Computed values

* InS₄Zr₂ in P2/m: HSE06 heat of formation -1.48 eV per atom
* Li₅O₄Tl in P2/m: SevenNet-l3i5 (machine-learned potential) heat of formation -1.56 eV per atom
* CsSSnTe₂ in P1: PET-OMat-S (machine-learned potential) heat of formation -0.57 eV per atom
* ZrTaNb2N4 in P4mm: r²SCAN+SOC heat of formation -1.29 eV per atom
* RbSbZn in P6₃/mmc: LDA (remark: doubtful: it includes the strain energy of another functional's geometry) heat of formation -0.37 eV per atom
* I₆In₂RbY in R3: LDA (remark: doubtful: it includes the strain energy of another functional's geometry) heat of formation -1.31 eV per atom
* AuInSe₂ in R-3m: PBEsol heat of formation -0.25 eV per atom
* CsIrO₂ in P-3m1: PBEsol heat of formation -0.76 eV per atom
* Ca₂HfN₄Zr in P2/m: HSE06 heat of formation -1.62 eV per atom
* GaIn₄P₂Sb₃ in R3m: PET-OMAD-S (machine-learned potential) heat of formation -0.10 eV per atom
* F₆HfSr in R-3m: MS0 heat of formation -3.88 eV per atom
* CN₃Nb₂Ta₂ in Pm: PBEsol heat of formation -1.09 eV per atom
* PtTi₂V₂ in I4/mmm: HSE06 heat of formation -0.50 eV per atom
* Sb₄Sn₃Y in Pm-3m: PBEsol heat of formation -0.23 eV per atom
* SnGe3SeS2Te in Pm: rVV10 heat of formation -0.29 eV per atom
* Ti4CoCuAl4 in Amm2: LDA heat of formation -0.42 eV per atom
* osmium disilicide (OsSi₂) in Fm-3m: HSE06 heat of formation -0.11 eV per atom [lab value: OsSi2 (Cmce): formation enthalpy = -24.6 kcal/mol (298 K)]
* Ba3SrCu4Sb4 in C2/m: r²SCAN+SOC (remark: doubtful: it includes the strain energy of another functional's geometry) heat of formation -0.83 eV per atom
* Sr2HfS4 in Pbam: SevenNet-l3i5+D3(BJ) (machine-learned potential) heat of formation -2.05 eV per atom
* As₂GaIn in I-42d: PBEsol heat of formation -0.25 eV per atom
* Ag2GeSiSe4 in Fmm2: revTPSS (remark: doubtful: it includes the strain energy of another functional's geometry) heat of formation -0.17 eV per atom
* CsMgZn3Bi3 in Pmm2: SG4 heat of formation -0.07 eV per atom
* Lu₅O₁₂ScW in P1: PBEsol heat of formation -3.37 eV per atom
* Cu₃Ni₃Sn₂ in Fmmm: PBEsol heat of formation -0.10 eV per atom